DFT results

compound & space group & system & theory & calculated energy gap [eV] \\
\hline
tetragonal ZrV$_3$P$_2$ & No. 107 & - & HSE12s & 0.00 \\
triclinic LuMoO$_4$Br & No. 2 & uniaxially strained by +1.6% along [001], zero transverse strain & HSE & 3.23 \\
trigonal Pb$_4$CdSnS$_6$ & No. 164 & - & B1WC & 0.91 \\
monoclinic Y$_3$GeTeSe & No. 5 & - & DFT-LDA & 0.00 \\